1. Na2PuF8 in I4/mmm: hybrid DFT (HSE06) computed band gap 2.65 eV
2. Na3PmTb2Se6 in C2/m: r²SCAN+rVV10 electron density of states mass 1.3 m_e, effective density of conduction states at 300 K 3.6e+19 per cm³, distance to the next conduction band 0.42 eV, hole mass 0.87 m_e, hole density of states mass 1.6 m_e, effective density of valence states at 300 K 5.2e+19 per cm³